Q: What does r²SCAN give for a Si dangling bond (backed by three Si, a centre of the Pb family) with added NH2 near the interface of SiO2 on Si(001) (model 3) (0.9 Å into the Si from interface 1) (remark: one site in one model; the site was built around H, so may be tight; a lower structure may be missing; not checked against measurements)?
A: The passivation reaction energy (negative if exothermic) exchanging atoms with N2 molecules and H2 molecules (Fermi level at mid-gap of Si) is -2.23 eV and the passivation reaction energy (negative if exothermic) from NH3, releasing 1/2 H2 (Fermi level at mid-gap of Si) is -1.24 eV.

Task: estimate the CCSD(T)//ωB97X-D3(BJ) result for the electron-induced heterolytic cleavage InH(NH2) → In(NH2)⁺ + H⁻ in the gas phase (remark: not checked against measurements).
Answer: thermochemical threshold energy at 0 K 8.21 eV

Q: What does B3LYP-D4/C-PCM give for the first transition state in the aqueous cleavage of the Si-H bond of Si(SiH3)(PH2)(OH)-H (a cluster model of silicon with phosphorus) by HF (3 further explicit waters, etchant at 1 mol/L, associative path; at this point: Si-F forms and 2 H transfers)?
A: The Si-H distance (bond to the leaving group) is 1.489 Å, the magnitude of the imaginary frequency is 293 cm-1, the Si-F distance (forming bond) is 1.893 Å and the angle between the forming bond and the bond to the leaving group is 86 degrees.

Q: What does a collision-limit estimate on ωB97M(2)//PBE0-D3(BJ) give for the gas-phase reaction Al(acac)3 → Al(acac)2 + acac (acac: acetylacetonato) (remark: not checked against measurements; the program warned about an electronic state)?
A: The log10 of an upper bound on the high-pressure rate constant in s⁻¹ (200 °C) is -30.5, the log10 of an upper bound on the high-pressure rate constant in s⁻¹ (300 °C) is -21.4 and the log10 of an upper bound on the high-pressure rate constant in s⁻¹ (400 °C) is -15.0.

Task: estimate the B2GP-PLYP-D3(BJ)//ωB97X-D3(BJ) result for the electron-impact fragmentation of CF3NF2 gas into the positive ion CF3⁺ and the negative ion NF2⁻ (parent molecule: pentafluoromethylamine) (remark: not checked against measurements).
Answer: thermochemical threshold energy at 0 K 10.57 eV

Q: What does PBEsol on rescaled r²SCAN geometries (VASP) give for Ru-site As at the (111) ISF in cubic ruthenium in Fm-3m, no. 225 (remark: not checked against measurements; the reference site may not be converged)?
A: The segregation energy (on the site nearest the fault plane, negative if bound) is 0.499 eV and the segregation energy (on the lowest site near the fault, negative if bound) is -0.033 eV.

Q: What does PBEsol + Landauer transport give for asymmetric coincidence-site-lattice GB in bcc W, Σ = 75, 52.2°, (3 -4 0)/(2 -11 10), with C interstitial (site no. 70 of 135 in order of increasing energy from a machine-learning potential, 0.66 solutes per nm²) (remark: the same calculation in r2SCAN missed its lab check on pure metals' clean boundaries)?
A: The specific resistance added to the clean boundary's is 0.080 fΩ m², the specific resistance is 1.55 fΩ m², the mean electron reflection probability (incident from the (3 -4 0) grain) is 57.8 %, the mean electron reflection probability (incident from the (2 -11 10) grain) is 58.4 % and the Landauer conductance per area is 0.3743 ×10¹⁵ S/m².

Task: estimate the scalar-relativistic ωB97M-V result for an isolated neutral Kr–Re atom pair (lowest-energy state found, zero impact parameter, as a function of c.m. collision energy) (remark: not checked against measurements; lacks spin-orbit coupling, which matters here).
Answer: distance of closest approach (at 1 eV) 2.550 Å, distance of closest approach (at 3 eV) 2.150 Å, distance of closest approach (at 10 eV) 1.784 Å, distance of closest approach (at 30 eV) 1.489 Å and distance of closest approach (at 100 eV) 1.188 Å